Calculated properties

Crystal, Symmetry, Case, Functional, Result
Sc7Al8TiF48, R-3, -, HSE06 hybrid DFT, computed band gap 3.47 eV
tetragonal UTaC2, I4_1/amd, -, r2SCAN+rVV10, formation energy -0.49 eV/atom
LiFeP, P4/nmm, -, DFT (PBEsol), bulk modulus 83 GPa
PbSb2O6-type SrSb2O6, P-31m, (0001) slab, r2SCAN meta-GGA, ionization potential 4.98 eV
tetragonal TiFe2Al5, I4/mmm, -, r2SCAN meta-GGA, density 4.33 g/cm³; energy above competing phases 22 meV/atom; cohesive energy 4.32 eV/atom; states at Fermi level 0.47 per eV per atom
orthorhombic BiInSe, Pnma, -, "the study of doping limits (r2SCAN, against HSE06's band edges)", n-type doping limit below the conduction-band bottom -0.54 eV
orthorhombic Y2CuS, Cmcm, (010) slab, r2SCAN meta-GGA, adsorption energy of whole H2 in r2SCAN -0.15 eV
orthorhombic HfSnS3, Pnma, -, r2SCAN+rVV10, magnetic moment 0.00 μB/atom